Calculated properties

* S$_{8}$Sn$_{3}$Ta (space group P-3m1): DFT-LDA near-Fermi-level density of states (DOS, window half-width ≈ 0.4 eV) 0.189 states/eV per atom
* ordered In$_{0.25}$Al$_{0.75}$As$_{0.5}$P$_{0.5}$ (space group P3m1): DFT (PBEsol) average volume per atom 22.9 Å^3/atom